| formula | case | theory | remark | log10 of the equilibrium fractional coverage by the intact molecule, ignoring reactions (250 °C) |
|---|---|---|---|---|
| a-HfO2 (6.7 OH/nm²) | ZrCl4 adsorbed on a full inhibitor layer of aniline (bound by aniline + OH* → C6H6N* + H2O; 4.2 per nm²), less one molecule per cell,, 1.19 nm² supercell, gas pressure 10 Pa | transition-state theory on optB88-vdW//r2SCAN+rVV10 | not checked against measurements; one patch of a glass that a learned potential made; with estimated vibrations | 0.0 |
| amorphous SiO2 with 4.1 OH per nm² | Si(NCO)4 adsorbed on a full inhibitor layer of (dimethylamino)trimethylsilane (bound by SiMe3(NMe2) + H* → SiC3H9* + C2H7N; 2.8 per nm²), less one molecule per cell,, 1.45 nm² cell, gas at 10 Pa | transition-state theory on optB88-vdW//r2SCAN+rVV10 | not checked against measurements; one patch of a glass that a learned potential made; the slab has a lower form; with estimated vibrations | -4.1 |
| clean W(110) surface | tetrakis(ethylmethylamido)hafnium adsorbed on a full inhibitor layer of aniline (bound by aniline → C6H6N* + ½ H2; 2.7 per nm²), 1.48 nm² supercell, gas pressure 10 Pa | transition-state theory on rev-vdW-DF2//r2SCAN+rVV10 | not checked against measurements; with estimated vibrations | -9.0 |
| fluorine-terminated TiN(111) with fluorine on every site that the next nitrogen layer would occupy | MoCl5 adsorbed, 0.93 nm² supercell, gas pressure 10 Pa | transition-state theory on r2SCAN+rVV10 | not checked against measurements | -5.6 |
| clean Ru(10-10) surface | bis(ethylcyclopentadienyl)ruthenium adsorbed on a full inhibitor layer of aniline (bound by aniline → C6H6N* + ½ H2; 3.3 per nm²), less one molecule per cell,, 0.92 nm² supercell, gas pressure 10 Pa | transition-state theory on rev-vdW-DF2//r2SCAN+rVV10 | not checked against measurements; crowded by its periodic images; its electronic state is in doubt; r2SCAN+rVV10's magnetism here may be an artefact; with estimated vibrations | -4.5 |
| clean Cu(111) surface | bis(ethylcyclopentadienyl)ruthenium adsorbed on a full inhibitor layer of 1,3-diisopropylimidazol-2-ylidene (bound by IiPr → IiPr*; 1.3 per nm²), 1.48 nm² supercell, gas pressure 10 Pa | transition-state theory on optB88-vdW//r2SCAN+rVV10 | not checked against measurements; with estimated vibrations | -5.7 |